DFT results

At the r2SCAN level, Hf<sub>4</sub>ZrAg<sub>5</sub> (P4/mmm, no. 123) shows a ρ<sub>calc</sub> of 11.56 g/cm^3, a lattice parameter a of 3.033 Å, a c-axis lattice parameter of 21.00 Å and an average distance from the Hf site to its 8 nearest neighbors of 2.992 Å.
According to HSE06+D3, Sn<sub>4</sub>H<sub>6</sub>Cl<sub>10</sub>Si<sub>4</sub> (P-1, no. 2) has a ρ<sub>calc</sub> of 2.374 g/cm^3, an average nearest-neighbor distance of 1.904 Å, a lattice parameter a of 6.998 Å, a unit-cell parameter b of 9.674 Å, a c-axis lattice parameter of 10.17 Å and an average Sn-site bond length (first coordination sphere) of 1.706 Å.
According to r2SCAN, HfTiPt<sub>10</sub> (C2/m, no. 12) has a ρ<sub>calc</sub> of 19.38 g/cm^3, an average nearest-neighbor distance of 2.737 Å, a lattice parameter a of 7.844 Å, a unit-cell parameter b of 8.006 Å, a c-axis lattice parameter of 6.256 Å and an interaxial angle β in the conventional cell of 108.2 °.
At the PBEsol level, BaFeSb<sub>2</sub>O<sub>6</sub> (R3, no. 146) shows a ρ<sub>calc</sub> of 5.587 g/cm^3, an average nearest-neighbor distance of 2.034 Å, a lattice parameter a of 5.487 Å, a c-axis lattice parameter of 18.21 Å and an average distance from the Ba site to its 6 nearest neighbors of 2.816 Å.
At the r2SCAN level, Sc<sub>3</sub>ZrPt<sub>2</sub> (P4/mmm, no. 123) shows a ρ<sub>calc</sub> of 8.714 g/cm^3, an average nearest-neighbor distance of 2.892 Å, a lattice parameter a of 3.333 Å, a c-axis lattice parameter of 10.57 Å and an average distance from the Pt site to its 13 nearest neighbors of 3.012 Å.
According to HSE06+D3, InGa<sub>3</sub>B<sub>4</sub>Se<sub>8</sub> (P3m1, no. 156) has a ρ<sub>calc</sub> of 5.000 g/cm^3, an average nearest-neighbor distance of 2.212 Å, a lattice parameter a of 3.481 Å, a c-axis lattice parameter of 31.61 Å and an average distance from the B site to its 4 nearest neighbors of 2.174 Å.
At the r2SCAN level, CoNi<sub>2</sub>Sn<sub>4</sub> (R-3m, no. 166) shows a ρ<sub>calc</sub> of 8.500 g/cm^3, an average nearest-neighbor distance of 2.554 Å, a lattice parameter a of 4.070 Å, a c-axis lattice parameter of 26.61 Å and an average Sn-site bond length (first coordination sphere) of 2.728 Å.
At the r2SCAN level, Cd<sub>5</sub>Se<sub>2</sub>Te<sub>3</sub> (Immm, no. 71) shows a ρ<sub>calc</sub> of 7.009 g/cm^3, an average nearest-neighbor distance of 2.894 Å, a lattice parameter a of 4.158 Å, a unit-cell parameter b of 5.957 Å, a c-axis lattice parameter of 21.10 Å and an average distance from the Cd site to its 6 nearest neighbors of 2.969 Å.